Calculated properties

At the r²SCAN+rVV10 level, Tl3HoSe3 (P21/m, monoclinic) shows a formation enthalpy of -1.09 eV per atom.